Calculated properties

crystal; symmetry; system; method; remark; base-10 logarithm of the solid solubility of oxygen at 100 °C in atoms per matrix atom; base-10 logarithm of the solid solubility of oxygen at 400 °C in atoms per matrix atom; base-10 logarithm of the solid solubility of oxygen at 800 °C in atoms per matrix atom
titanium carbide (TiC); Fm3̄m; interstitial O atom (Oᵢ), kick-out configuration with O on the C site, in equilibrium with 1 bar O₂, provided no compound precipitates; r2SCAN+rVV10 on rescaled r2SCAN geometries; "not checked against measurements; beyond the dilute limit, so only a formal value"; 12.2; 5.0; 1.7
vanadium aluminum carbide (V₂AlC); P6₃/mmc; interstitial O atom (Oᵢ), P_O₂ = 1 bar, solid solution only, compounds not considered; RPBE on rescaled r2SCAN geometries; "not checked against measurements; beyond the dilute limit, so only a formal value"; 29.7; 14.0; 6.8
AlNTi₂; P6₃/mmc; interstitial O atom (Oᵢ), P_O₂ = 1 bar, solid solution only, compounds not considered; r2SCAN meta-GGA; "not checked against measurements; beyond the dilute limit, so only a formal value"; 45.5; 22.9; 12.5